The etch step (*O)2(*SiF)SiF + HF(g) → (*O)2SiF2 + *SiHF (HF breaking the Si-Si dimer bond; O inserted in two of its back bonds) on silicon (100) surface in the 2×1 reconstruction with one fluorine atom at each end of every dimer (lateral cell size: 1.18 nm²) was studied in r²SCAN+rVV10 (remark: its k-points omit Γ, so the gap may be too wide), where its highest occupied level of the slab (before the step, relative to vacuum) equals -6.78 eV and its lowest unoccupied level of the slab (before the step, relative to vacuum) equals -5.24 eV.
The reaction O-H* + NbF5 → O-NbF4* + HF (first ligand exchange) on α-cristobalite SiO2(101) with 4.9 single silanols per nm² (1.63 nm² cell) was studied in r²SCAN+rVV10, where its highest occupied level of the slab (after the step, with any gaseous product gone, relative to vacuum) equals -8.34 eV, its lowest unoccupied level of the slab (after the step, with any gaseous product gone, relative to vacuum) equals -4.15 eV and its change in the cell's outward dipole (after the step, with any gaseous product gone, from the surface before the step) equals -0.15 e Å.